Simulation summary

Task: estimate the PBEsol+D3(BJ) result for Ba2Ga2AlSi in P-4m2 (remark: doubtful: it includes the strain energy of another functional's geometry).
Answer: mixing energy relative to BaGaAl and BaGaSi in the P4/nmm structure 12.80 meV per atom

Task: estimate the GGA-PBEsol result for AlB4N5 in I-4m2.
Answer: single-crystal elastic constant C33 680.3 GPa, single-crystal elastic constant C44 278.3 GPa, Poisson's ratio from the Hill-averaged bulk and shear moduli 0.182, HV (empirical estimate) 40.45 GPa, longitudinal wave velocity of the polycrystalline aggregate 14.06 km s⁻¹ and S-wave velocity of the polycrystalline material 8.764 km s⁻¹

Task: estimate the HSEsol result for Pt3TeSSe4 in P3m1 (+2% biaxial strain in the (0001) plane, other dimensions held).
Answer: calculated energy band gap 0.00 eV

Task: estimate the GGA-PBEsol result for B2 N1 P1 in #26 (+1.2% biaxial strain in the (001) plane).
Answer: lowest ω_opt(Γ) (< 0 if imaginary) 242.4 cm⁻¹, isotropic average of the lattice thermal conductivity tensor at 300 K 109.0 W/(m·K) and average lattice thermal conductivity of the isotopically pure crystal at 300 K 116.3 W/(m·K)